Calculated properties

amorphous gallium tin oxide (Ga:Sn = 1:1 in atomic ratio) with interstitial hydrogen, 12 sampled sites that can trap electrons, Fermi level at the conduction band minimum | HSE06 hybrid DFT (remark: a learned potential made the glass; not checked against measurements) | share of sites whose stable charge is +1 100 %
amorphous indium tantalum oxide (In:Ta = 5:1 in atomic ratio) with interstitial hydrogen, 12 sampled sites that can trap electrons, Fermi level at the conduction band minimum | HSE06 hybrid DFT (remark: a learned potential made the glass; not checked against measurements; single trapped electrons weren't searched, and may be lower in hybrids) | share of sites whose stable charge is +1 100 %